Calculated properties

LDA run on Ca-Ti co-doped h-BN-like GaN (8.33% Ca, 8.33% Ti of cation sites), constrained to be planar, clamped to the wurtzite phase's (0001) plane at +2% biaxial strain, one quasi-random Ga40Ca4Ti4N48 cell (remark: not checked against measurements) finished: ΔE relative to the wurtzite film = 345.5 meV per formula unit
PBEsol on r2SCAN geometries run on Zn substituted at the Ir position in non-crystalline Ir₄₅Ta₅₅, mean over sites (remark: the same calculation in r2SCAN missed its lab check; a learned potential made the glass; only 2 sites gave a value; sites were chosen for an easy hop of the host's atom) finished: vacancy-mechanism activation energy referenced to Ir self-diffusion, ΔE_m − E_b with E_b positive for attraction = -0.11 eV
r2SCAN with semicore states run on amorphous oxide of In and Zn in the atomic ratio 2:1, O atom (bonded to 3 In and 1 Zn at 2.05 to 2.26 Å), defect-free, quenched sample 7 (remark: such values missed their lab check; a learned potential made the glass) finished: NQCC C_Q for ¹⁷O = 3.52 MHz
r2SCAN with semicore states run on In-Ga-Zn oxide (amorphous, 2:3:1 metal atomic ratio), Ga atom (bonded to 5 O at 1.85 to 2.14 Å), defect-free, quenched sample 3 (remark: such values missed their lab check; a learned potential made the glass) finished: ⁷¹Ga quadrupolar coupling constant C_Q = -16.3 MHz